DFT results

Formula & Space group & System & Functional & Frequency at which the normalised accumulated lattice thermal conductivity for 100 nm crystallites reaches 50% [cm⁻¹] & Frequency at which the normalised accumulated lattice thermal conductivity for 100 nm crystallites reaches 90% [cm⁻¹] \\
\hline
ZnCoPdO4 & Imma & at 300 K & r2SCAN+U & 90 & 238 \\
CoSnTeO$_{6}$ & P$\bar{3}$1c & 300 K & r2SCAN+U & 93 & 279 \\
InGa$_{2}$N$_{3}$ & Cc & 600 K & r2SCAN & 113 & 222 \\
MnSbSe$_{2}$I & C2/m & 300 K & r2SCAN+rVV10 & 43 & 108 \\
SrY2Se4 & Cmcm & at 600 K & r2SCAN+rVV10 & 65 & 176 \\
BaMn2(PO4)2 & R-3 & at 300 K & r2SCAN+U & 77 & 301 \\
VAs2O7 & P21 & at 600 K & r2SCAN+U & 67 & 303 \\
Be$_{2}$Sn$_{2}$AsP$_{3}$ & C2 & 300 K & r2SCAN & 72 & 200 \\
AgGaCr$_{4}$S$_{8}$ & F$\bar{4}$3m & 600 K & r2SCAN & 60 & 173 \\
Ta$_{2}$Pd$_{3}$S$_{8}$ & Pbam & 600 K & r2SCAN & 65 & 131 \\
rubidium cobalt trichloride & P6$_{3}$/mmc & 300 K & r2SCAN+U+rVV10 & 73 & 200 \\
PdSe6Br2 & P-1 & at 600 K & r2SCAN+rVV10 & 33 & 100 \\
Ca$_{2}$NiMnO$_{6}$ & P312 & 600 K & r2SCAN+U & 119 & 334 \\
BaZn(CO$_{3}$)F$_{2}$ & P6$_{3}$/m & 300 K & r2SCAN & 60 & 277 \\
Sr$_{2}$(O$_{2}$)F$_{2}$ & C2/m & 300 K & r2SCAN & 87 & 174 \\
zirconia & Pnma & 600 K & r2SCAN & 109 & 366 \\